First-principles data

formula; space group; system; functional; remark; result
Al(CH₂CHCH₂)Cl* dissociation to Al(CH₂CHCH₂)* + Cl* on the IrAl(110) surface exposing both Al and Ir; -; -; harmonic transition-state theory on RPBE//rev-vdW-DF2; -; "log10 of the forward rate constant in s⁻¹ (200 °C) 2.4; log10 of the forward rate constant in s⁻¹ (300 °C) 4.3; log10 of the forward rate constant in s⁻¹ (400 °C) 5.6; log10 of the backward rate constant in s⁻¹ (300 °C, per site at unit coverages) 13.1"
pristine Mo(110); -; N atom (bonded to 3 F, and to Mo of the surface) of intact adsorbed NF3, surface coverage 0.89 nm⁻²; r²SCAN ΔSCF on r²SCAN+rVV10 geometries; "not checked against measurements; at best metastable, as a reacted form is lower"; "core-level N 1s binding-energy shift (relative to N bonded to 3 F in gaseous NF3, after adding the adsorbate-free surface's work function) -4.77 eV; initial-state part of the N 1s shift (relative to N bonded to 3 F in gaseous NF3, after adding the adsorbate-free surface's work function) 1.06 eV; final-state (screening) part of the N 1s shift (relative to N bonded to 3 F in gaseous NF3, after adding the adsorbate-free surface's work function) -5.83 eV"
substitutional nitrogen impurity (N_O) in an amorphous oxide of In and Ga in the atomic ratio 1:2; -; O site, original bond lengths 1.82 Å (Ga), 2.10 Å (In), 2.21 Å (In), Fermi energy at the CBM, relative to ½N₂ and ½O₂; HISS; "a learned potential made the glass; not checked against measurements, and a related check on crystals missed; a single hole may be bound too weakly; one site in one model"; formation energy (charge 0) 4.61 eV
clean (101̄0) surface of GaN; -; C atom (bonded to 2 O and C, and to N of the surface) of intact adsorbed acetic acid, surface coverage 1.01 nm⁻²; HSE06 ΔSCF on r²SCAN+rVV10 geometries; "its lab check passed, but had no case like this; at best metastable, as a reacted form is lower"; core-level C 1s binding energy (from the vacuum level of the adsorbate-free surface, calibrated to one measured line) 292.70 eV
a-SiOCN containing 11 at.% H (Si₄₀O₄₀N₁₈C₁₀H₁₄ cell); -; one NH3 molecule, static geometry at the minimum-energy site of one simulation cell, centre 2.25 Å from the closest atom of the guest-free glass, closest contact H···O = 2.10 Å; r²SCAN+rVV10; the glass is a bond-switching model; "harmonic wavenumber of the guest with the glass held still (7th highest mode) 410 cm-1; harmonic wavenumber of the guest with the glass held still (8th highest mode) 330 cm-1; harmonic wavenumber of the guest with the glass held still (9th highest mode) 160 cm-1; harmonic wavenumber of the guest with the glass held still (10th highest mode) 120 cm-1; harmonic wavenumber of the guest with the glass held still (11th highest mode) 100 cm-1"
LaCu₂Ge₂; I4/mmm; r2SCAN lattice parameters and atomic positions; LAK + Boltzmann transport with a constant mean free path; not checked against measurements; "transverse orbital magnetoresistance Δρ/ρ (averaged over three axes, with field times mean free path at 100 T nm) 0.91 %; transverse orbital magnetoresistance Δρ/ρ (averaged over three axes, with field times mean free path at 1000 T nm) 28 %; longitudinal orbital magnetoresistance Δρ/ρ (averaged over three axes, with field times mean free path at 100 T nm) 0.55 %; longitudinal orbital magnetoresistance Δρ/ρ (averaged over three axes, with field times mean free path at 1000 T nm) 19 %"
monoclinic HfO₂; P2₁/c; nickel interstitial defect, charge +3, spin 1/2, about C1 symmetry, nucleus: Hf with 7 O at 2.02 to 2.23 Å and 1 Ni at 2.56 Å, 2.56 Å from the atom with the most spin; HSE06; "hardly checked against measurements for such a metal; the isotropic part lacks core polarization"; "principal ¹⁷⁷Hf hyperfine value (smallest in size) -2.13 MHz; principal ¹⁷⁷Hf hyperfine value (middle in size) -2.86 MHz; principal ¹⁷⁷Hf hyperfine value (largest in size) -3.64 MHz"
NiAl; Pm-3m; Ag on Ni's site; RPBE on r²SCAN geometries; not checked against measurements; solution energy (against bulk Ag and bulk Ni) 1.68 eV
an isolated pair of neutral Se and Hf atoms; -; lowest electronic state found, classical scattering by the repulsive part of the potential, by centre-of-mass energy; scalar-relativistic ωB97M-V; not checked against measurements; "momentum-transfer cross section (at 100 eV) 4.80 Å²; momentum-transfer cross section (at 300 eV) 3.05 Å²; momentum-transfer cross section (at 1000 eV) 1.71 Å²; momentum-transfer cross section (at 3000 eV) 0.955 Å²"
β-Ga2O3; C2/m; interstitial Al, with the pure elements as reservoirs; HSE06; "a lower state may be missing; not checked against measurements"; "formation energy with Fermi level in mid gap -3.00 eV; most stable charge with Fermi level in mid gap 3 e; formation energy with Fermi level at valence band top (charge +3) -9.34 eV"
C in place of one Co atom 3.0 Å below the Co/Si-terminated CoSi(100) surface; -; C relaxes off the site; r²SCAN+rVV10 on rescaled rev-vdW-DF2 geometries; "the same calculation in rev-vdW-DF2 missed its lab check on pure metals; the slab may have a lower magnetic state; metastable, as the impurity lies lower away from the site; reference state: run without spin, though it may be magnetic"; segregation energy (from the like site 4.3 Å deep, negative if this site is favored) -1.20 eV
Si dangling bond (Ge, O, Si back bonds) near the interface in HfO₂/SiO₂/Si₀.₇₅Ge₀.₂₅(001) strained to match Si; -; 0.6 Å into the Si0.75Ge0.25 from interface 1, the upper (001) face of Si0.75Ge0.25 against SiO2, total charge 0, reaction: Si• + H2S → Si-SH + H; HSE06; "one path at one site in one model; the released atom ends up bonded, not free; an end point may not be fully relaxed; the path dips below its end; not checked against measurements"; energy of the final state relative to the neutral dangling bond alone and H2S in the gas 1.01 eV
amorphous indium gallium zinc oxide with an atomic ratio of In:Ga:Zn = 2:1:1; -; "O atom (bonded to 3 In and 1 Zn; 2.81 Å from the defect) at interstitial H (charge +1; as a hydroxyl; nearest metals Zn at 2.5 Å, In at 2.7 Å, In at 2.8 Å, In at 3.2 Å and In at 3.2 Å)"; r2SCAN; "such values missed their lab check; a learned potential made the glass"; "quadrupole coupling C_Q of ¹⁷O -4.07 MHz; field-gradient asymmetry η 0.54"
zinc- and molybdenum-codoped wurtzite AlN, with 12.5% and 4.17% of cation sites occupied, respectively; -; zero stress, single Al₄₀Zn₆Mo₂N₄₈ SQS, lowest-energy unconstrained switching path found, 48 f.u. reversed; r2SCAN; not checked against measurements; switching barrier 81.7 meV per formula unit
o-Hf₀.₅Zr₀.₅O₂(100)/a-Al₂O₃ heterostructure; -; "O atom (bonded to 2 Al at 1.77 to 1.94 Å, 1 Zr at 2.13 Å and 1 Hf at 2.33 Å; 0.1 Å into the amorphous Al2O3 from the interface) in a stack"; HSE06 ΔSCF; "atoms' shifts narrowly missed their lab check; one small model of the interface; the alloy is an ordered stand-in; includes this model's interface dipole"; core-level O 1s binding-energy shift (relative to the mean line inside the orthorhombic Hf0.5Zr0.5O2) 0.25 eV
trivalent Si center back-bonded to two Si atoms and one O atom near the Si(001)/HfO₂ interface; -; 0.6 Å into the Si from interface 2, the lower (001) face of Si against HfO2, total charge +1, reaction: Si-H + H on an anion → bare Si + H2; HSE06; "one path at one site in one model; this method missed its lab check"; "energy of the transition state relative to the neutral dangling bond alone, H2 in the gas and a hole at the valence edge of Si -0.25 eV; energy of the final state relative to the neutral dangling bond alone, H2 in the gas and a hole at the valence edge of Si -0.32 eV"
second transition state for cleavage of the Si–O bond in the SiO₂ cluster model Si(OH)₃-OSi(OH)₃ by HF₂⁻ in water; -; "no further explicit waters, etchant at 1 mol/L, associative path; at this point: Si-O breaks and H transfer"; ωB97M-V/SMD//B3LYP-D4; -; "Si-O Wiberg bond order (bond to the leaving group) 0.27; intrinsic atomic orbital charge on the central Si 1.94 e; intrinsic atomic orbital charge on the leaving O -0.99 e"
gas-phase silylation Ni(CH2CHCH2)Cp + Si2H6 → Ni(SiH3)Cp + SiH3CH2CHCH2; -; -; transition-state theory with Eckart tunneling on ωB97M-V//ωB97X-D3(BJ); "not checked against measurements; needs a change of spin, so may be far slower"; "log10 of the rate constant in cm³ molecule⁻¹ s⁻¹ (100 °C, singlet path, high-pressure limit) -21.9; log10 of the rate constant in cm³ molecule⁻¹ s⁻¹ (200 °C, singlet path, high-pressure limit) -20.4; log10 of the rate constant in cm³ molecule⁻¹ s⁻¹ (300 °C, singlet path, high-pressure limit) -19.3; log10 of the rate constant in cm³ molecule⁻¹ s⁻¹ (400 °C, singlet path, high-pressure limit) -18.6"
amorphous SiO₂ with 4.1 OH per 100 Å² of surface; -; "reaction O-[C3H9Si]* + HfI4 → O-HfI3* + [C3H9Si]I at a full inhibitor layer of (dimethylamino)trimethylsilane (bound by SiMe3(NMe2) + H* → SiC3H9* + C2H7N; 2.8 per nm²), A = 1.45 nm², P = 10 Pa"; transition-state theory on optB88-vdW//r²SCAN+rVV10; "not checked against measurements; one patch of a glass that a learned potential made; the slab has a lower form; with estimated vibrations"; "log10 of the net rate per site in s⁻¹, ignoring competing reactions (150 °C) -17.9; log10 of the net rate per site in s⁻¹, ignoring competing reactions (250 °C) -14.7; log10 of the net rate per site in s⁻¹, ignoring competing reactions (350 °C) -12.5"
Rh(CH₂CHCH₂)(CO)₂/purge/SiH₄/purge sequence for thermal RhSi ALD on MnP-structured RhSi(011) with Si termination (cell axes b < a < c); -; doses: 10 Pa for 2 s then 100 Pa for 10 s, with 5 s purges; a mean-field microkinetic model on optB88-vdW//rev-vdW-DF2 (worse than guessing on published processes); "this model missed its lab check; growth from the precursor alone may be false; the model has no sink for the precursor's carbon, so any that stays limits growth; unlimited, CVD-like growth from an endless supply of gas, with solid C favoured; the amount may depend on the film's assumed reach"; "net Rh growth per cycle (400 °C) 18 atoms/nm²; net Si growth per cycle (400 °C) 24 atoms/nm²"
α-Al₂O₃(0001) slab with a fluorinated surface holding 15.3 F per nm²; -; reaction Al* + F* + Zn(C2H5)2(g) → Al(C2H5)* + ZnF(C2H5)(g) at a top Al atom (originally bonded to 3 O and 3 F), 1.37 nm² surface cell; RPBE//r²SCAN+rVV10; not checked against measurements; reaction energy of the ligand's uptake 2.17 eV
gas-phase ion-pair dissociation e⁻ + ZrClI → ZrI⁺ + Cl⁻ + e⁻; -; -; CCSD(T)//ωB97X-D3(BJ); not checked against measurements; thermochemical threshold energy at 0 K 8.27 eV
gaseous MeCH=NH; -; name: ethanimine; r²SCAN-D4//ωB97X-D3(BJ); this method's mean absolute error is over its lab check's limit; vertical ionization energy 9.96 eV
zinc-blende InP; -; aluminum on the indium site, neutral, defect concentration 1 × 10²⁰ cm⁻³; r²SCAN + T-matrix and Boltzmann transport; this method missed its lab check; "mean phonon-defect scattering rate from the mass change alone (0.5 THz) 0.029 ns⁻¹; mean phonon-defect scattering rate from the mass change alone (1 THz) 0.52 ns⁻¹; mean phonon-defect scattering rate from the mass change alone (1.5 THz) 3.4 ns⁻¹; mean phonon-defect scattering rate from the mass change alone (2 THz) 16 ns⁻¹; mean phonon-defect scattering rate from the mass change alone (3 THz) 89 ns⁻¹"
gaseous RuBr4; -; name: ruthenium tetrabromide; ωB97M-V//ωB97X-D3(BJ); a ground state's spin is unsure; change in the anion's energy on relaxing from the neutral's geometry -0.93 eV
the gas-phase dissociative electron attachment e⁻ + WCl5(OEt) → WCl5 + OEt⁻; -; -; ωB97M-V//ωB97X-D3(BJ); not checked against measurements; thermochemical threshold energy at 0 K 1.04 eV
initially clean Ir(100) after adsorption of 3.4 H atoms per nm²; -; 1.18 nm² surface cell; r²SCAN+rVV10; this method missed its lab check on level shifts; "work function 5.68 eV; change in work function from the unmodified surface -0.06 eV"
gas-phase ion-pair formation e⁻ + MeCp → C6H6⁺ (SMILES CC1=CC=C[C]1) + H⁻ + e⁻; -; parent molecule: methylcyclopentadienyl radical; CCSD(T)//ωB97X-D3(BJ); "not checked against measurements; a ground state's spin is unsure"; thermochemical threshold energy at 0 K 12.36 eV
NH₂/NH-terminated amorphous Si₃N₄ (4.3 NH₂/nm², 4.3 NH/nm²); -; "dichlorobis(cyclopentadienyl)hafnium adsorbed on a full inhibitor layer of acetylacetone (enol) (bound by Hacac + NH2* → C5H7O2* + NH3; 3.4 per nm²), less one molecule per cell,, 1.16 nm² supercell"; transition-state theory on optB88-vdW//r²SCAN+rVV10; "not checked against measurements; one patch of a glass that a learned potential made; the slab has a lower form; with estimated vibrations"; "Arrhenius activation energy of molecular desorption (250 °C) 1.15 eV; log10 of the rate constant of molecular desorption in s⁻¹ (150 °C) 3.9; log10 of the rate constant of molecular desorption in s⁻¹ (250 °C) 6.5; log10 of the rate constant of molecular desorption in s⁻¹ (350 °C) 8.3"
rock-salt YSe; Fm-3m; r2SCAN structure; r²SCAN with spin–orbit coupling; the lattice has imaginary phonons at 295 K in one or more functionals; mean Fermi velocity 9.13 ×10⁵ m/s
germanium (space group Fd-3m) substitutionally doped with tin to 3.4×10²⁰ atoms/cm³ (0.781 atomic percent); -; periodic charge-neutral doping, pristine r2SCAN lattice constants, SOC not included, using the L-valley conduction band edge; TASK on r²SCAN geometries; not checked against measurements; dopant scattering potential for electrons (rms matrix element times cell volume, between states 0.96 Å⁻¹ apart and 0.02 eV from the band edge) 53 eV Å³
gas-phase reaction Zr(NiPr2)4 → Zr(NiPr2)3 + NiPr2; -; -; PBE0-D3(BJ); "not checked against measurements; the functionals disagree widely"; "bond dissociation enthalpy at 298 K 318.5 kJ/mol; reaction entropy at 298 K and 1 bar 242 J/(mol K)"